When a C5H4Me adsorbate layer on the (100) facet of Rh (surface cell area 1.16 nm²) is calculated with optB88-vdW//rev-vdW-DF2 (remark: not checked against measurements), the mean formation energy per adsorbate at 0.9 per nm², against CH$_{4}$(g) and H$_{2}$(g) is 3.67 eV, the mean formation energy per adsorbate at 1.7 per nm², against CH$_{4}$(g) and H$_{2}$(g) is 3.72 eV, the mean formation energy per adsorbate at 2.6 per nm², against CH$_{4}$(g) and H$_{2}$(g) is 3.95 eV and the mean formation energy per adsorbate at 3.4 per nm², against CH$_{4}$(g) and H$_{2}$(g) is 4.35 eV.

We ran RPBE//rev-vdW-DF2 on an adlayer of atomic O on Al/Cu-terminated θ-CuAl2(101) (1.41 nm² cell) (remark: not checked against measurements; the surface itself rearranges; lies above a mixture of thinner and denser layers in rev-vdW-DF2) and found that its mean formation energy per adsorbate at 6.4 per nm², against O$_{2}$(g) is -3.51 eV, its mean formation energy per adsorbate at 8.5 per nm², against O$_{2}$(g) is -3.67 eV and its mean formation energy per adsorbate at 10.7 per nm², against O$_{2}$(g) is -3.72 eV.

When an adlayer of N(CH$_{3}$)$_{2}$ on the Al-terminated (10-11) surface of Ni$_{2}$Al$_{3}$ (surface cell area 1.21 nm²) is calculated with optB88-vdW//rev-vdW-DF2 (remark: not checked against measurements), the Ē_f per adsorbate (θ = 0.8 nm⁻², zero of energy: CH$_{4}$(g), NH$_{3}$(g), H$_{2}$(g)) is 0.25 eV, the Ē_f per adsorbate (θ = 1.7 nm⁻², zero of energy: CH$_{4}$(g), NH$_{3}$(g), H$_{2}$(g)) is 0.16 eV, the Ē_f per adsorbate (θ = 2.5 nm⁻², zero of energy: CH$_{4}$(g), NH$_{3}$(g), H$_{2}$(g)) is 0.34 eV, the Ē_f per adsorbate (θ = 3.3 nm⁻², zero of energy: CH$_{4}$(g), NH$_{3}$(g), H$_{2}$(g)) is 0.47 eV, the Ē_f per adsorbate (θ = 4.1 nm⁻², zero of energy: CH$_{4}$(g), NH$_{3}$(g), H$_{2}$(g)) is 0.58 eV and the Ē_f per adsorbate (θ = 5.0 nm⁻², zero of energy: CH$_{4}$(g), NH$_{3}$(g), H$_{2}$(g)) is 0.78 eV.

We ran r²SCAN+rVV10//rev-vdW-DF2 on an adlayer of N(CH3)2 on Al/Cu-terminated η2-CuAl(001) (axes b < c < a) (1.23 nm² cell) (remark: not checked against measurements; the surface itself rearranges) and found that its Ē_f per adsorbate (θ = 2.4 nm⁻², zero of energy: CH$_{4}$(g), NH$_{3}$(g), H$_{2}$(g)) is 1.04 eV, its Ē_f per adsorbate (θ = 3.2 nm⁻², zero of energy: CH$_{4}$(g), NH$_{3}$(g), H$_{2}$(g)) is 1.13 eV, its Ē_f per adsorbate (θ = 4.1 nm⁻², zero of energy: CH$_{4}$(g), NH$_{3}$(g), H$_{2}$(g)) is 1.22 eV and its Ē_f per adsorbate (θ = 4.9 nm⁻², zero of energy: CH$_{4}$(g), NH$_{3}$(g), H$_{2}$(g)) is 1.29 eV.

When the Ir(100) surface with a 2,4-pentanedionate adlayer (1.86 nm² cell, acac: acetylacetonate) is calculated with rev-vdW-DF2 (remark: not checked against measurements), the Ē_f per adsorbate (θ = 4.3 nm⁻², zero of energy: CH$_{4}$(g), H$_{2}$O(g), H$_{2}$(g)) is 4.76 eV.

We ran RPBE//rev-vdW-DF2 on an adlayer of NH$_{2}$ on aluminum-terminated ZrAl$_{3}$(110) with the D0₂₃ structure (surface cell area 1.47 nm²) (remark: not checked against measurements; the surface itself rearranges; lies above a mixture of thinner and denser layers in rev-vdW-DF2) and found that its mean formation energy per adsorbate at 8.2 per nm², against NH$_{3}$(g) and H$_{2}$(g) is -0.41 eV.

We ran RPBE//rev-vdW-DF2 on surface-bound acetylacetonato ligands on Al-terminated NiAl (100) (1.0 nm² cell, acac: acetylacetonate) (remark: not checked against measurements) and found that its Ē_f per adsorbate (θ = 1.0 nm⁻², zero of energy: CH$_{4}$(g), H$_{2}$O(g), H$_{2}$(g)) is 3.96 eV, its Ē_f per adsorbate (θ = 2.0 nm⁻², zero of energy: CH$_{4}$(g), H$_{2}$O(g), H$_{2}$(g)) is 4.20 eV, its Ē_f per adsorbate (θ = 3.0 nm⁻², zero of energy: CH$_{4}$(g), H$_{2}$O(g), H$_{2}$(g)) is 4.42 eV and its Ē_f per adsorbate (θ = 4.0 nm⁻², zero of energy: CH$_{4}$(g), H$_{2}$O(g), H$_{2}$(g)) is 5.59 eV.